Computed values

| formula | system | functional | remark | log10 of the defect diffusion coefficient in cm²/s for charge state +1 at 100 °C | log10 of the defect diffusion coefficient in cm²/s for charge state +1 at 200 °C | log10 of the defect diffusion coefficient in cm²/s for charge state +1 at 300 °C | log10 of the defect diffusion coefficient in cm²/s for charge state +1 at 400 °C |
|---|---|---|---|---|---|---|---|
| hydrogen interstitial (H_i) in a-InGaZnO₄ quenched at a rate of 3 K/ps | averaged across samples | HSE06 (relaxed in HSE06) + transition-state theory with r2SCAN prefactors | a learned potential made the glass; the activation energy is too high, to judge by measurements | -17.9 | -14.4 | -12.1 | -10.5 |